Computed values

Re on Ga's site in β-Ga2O3 (C2/m) (on the 4i site with 6 O neighbours at a mean 2.00 Å) was studied in r2SCAN with HSE06 band edges (remark: a further charge may be stable), where its lowest stable charge equals 0.00 e.

Within DD-RSH-CAM, interstitial P in 2H-AlN (remark: a lower state may be missing; a charge may not be stable; the guest may have taken a host atom's site; this method missed its lab check) is found to have a lowest stable charge of -3 e.

Interstitial N in monoclinic ZrO2 was studied in r2SCAN with HSE06 band edges (remark: a lower state may be missing; the guest may have taken a host atom's site; a further charge may be stable), where its lowest stable charge equals -3 e.

Within DD-RSH-CAM, interstitial P in Pb2ZrTiO6 (R3m, rhombohedral) (remark: a lower state may be missing; the guest may have taken a host atom's site; this method missed its lab check) is found to have a lowest stable charge of -3 e.

Within DD-RSH-CAM, substitutional Cu in diamond cubic Si (remark: a charge may not be stable; this method missed its lab check) is found to have a lowest stable charge of -2 e.

Within r2SCAN with HSE06 band edges, interstitial Al in Si2CN4 (Aea2, orthorhombic) (remark: a lower state may be missing; a charge may not be stable; the carriers may be the host's own; a further charge may be stable) is found to have a lowest stable charge of -4 e.

F replacing S in rhombohedral MoS2 (3a site, CN = 3 (Mo), d_avg = 2.40 Å) was studied in r2SCAN+rVV10 with HSE06 band edges (remark: a charge may not be stable; this method missed its lab check), where its lowest stable charge equals -1 e.

Within r2SCAN with HSE06 band edges, substitutional Y in cubic diamond (C) (remark: this method missed its lab check) is found to have a lowest stable charge of -1 e.

Mg replacing B in cubic BP was studied in HSE06 hybrid DFT (remark: not checked against measurements), where its lowest stable charge equals -1 e.

Within DD-RSH-CAM, Mn replacing Al in InAl7N8 (Cm, monoclinic) (alloy with ordered site occupancy, 4b crystallographic site with 4 adjacent nitrogen atoms, 1.90 Å away on average) (remark: this method missed its lab check) is found to have a lowest stable charge of -1 e.

Within r2SCAN+rVV10 with HSE06 band edges, Hf replacing Zn in ZnTe (F-43m, cubic) (remark: a charge may not be stable) is found to have a lowest stable charge of -2 e.

Within HSE06 hybrid DFT, interstitial Mg in CaF2 (Fm-3m, cubic) (remark: a lower state may be missing; the guest may have taken a host atom's site; the carriers may be the host's own; a further charge may be stable; this method missed its lab check) is found to have a lowest stable charge of 0.00 e.

B on Ga's site in ZnInGaO4 (R3m) was studied in DD-RSH-CAM, where its lowest stable charge equals 0.00 e.

Sb replacing Se in Zn4SeS3 (P-43m, cubic) (atomically ordered alloy) was studied in HSE06 hybrid DFT (remark: a further charge may be stable; not checked against measurements), where its lowest stable charge equals -1 e.

Within DD-RSH-CAM, interstitial C in zinc-blende AlP (F-43m) (remark: a lower state may be missing; a charge may not be stable; this method missed its lab check) is found to have a lowest stable charge of -2 e.

Ru replacing Ga in zinc-blende GaAs was studied in r2SCAN with HSE06 band edges (remark: a charge may not be stable), where its lowest stable charge equals -1 e.

As replacing Nb in ζ-Nb2O5 was studied in r2SCAN with HSE06 band edges (remark: a further charge may be stable), where its lowest stable charge equals -2 e.

Within r2SCAN with HSE06 band edges, Cr replacing Si in α-quartz SiO2 (remark: a charge may not be stable; this method missed its lab check) is found to have a lowest stable charge of -2 e.

Within HSE06 hybrid DFT, interstitial Au in cubic Y2O3 (remark: a lower state may be missing; the carriers may be the host's own; the guest may have taken a host atom's site; a further charge may be stable; this method missed its lab check) is found to have a lowest stable charge of -1 e.

Within DD-RSH-CAM, interstitial Ru in alpha-GeTe (R3m, rhombohedral) (remark: a lower state may be missing; a charge may not be stable; a further charge may be stable; this method missed its lab check) is found to have a lowest stable charge of -2 e.

Within DD-RSH-CAM, interstitial N in fluorite CeO2 (remark: a lower state may be missing; a further charge may be stable; the carriers may be the host's own; a charge may not be stable; this method missed its lab check) is found to have a lowest stable charge of -3 e.

Within r2SCAN with HSE06 band edges, interstitial Ru in alpha-BeO (remark: a lower state may be missing; a further charge may be stable) is found to have a lowest stable charge of -4 e.

Ta replacing Hf in HfZrO4 (P-1, triclinic) (atomically ordered alloy) was studied in DD-RSH-CAM (remark: a charge may not be stable; the carriers may be the host's own; this method missed its lab check), where its lowest stable charge equals -2 e.

Rh on Al's site in alpha-Al2O3 (R-3c) was studied in HSE06 hybrid DFT (remark: a further charge may be stable), where its lowest stable charge equals -4 e.